Calculations on Li8GdO6 [R-3] with r²SCAN yield a states at the Fermi level of 0.50 per eV per atom.

With r2SCAN+rVV10, we obtain for As2K3S8Sm [C2/c, No. 15] (remark: 4f levels left out) a gap slope with pressure of -58.0 meV/GPa, a computed gap slope with log volume of 1.04 eV, a computed least direct gap slope with log volume of 1.09 eV and a hydrostatic bulk modulus of 18.0 GPa.

Calculations on Ta6O13(TeO3)2 [P63/m] with r2SCAN+rVV10 yield a formation energy of -2.7 eV per atom.

With r²SCAN, we obtain for BaHfN2 [I-42d] a formation energy of -1.5 eV per atom.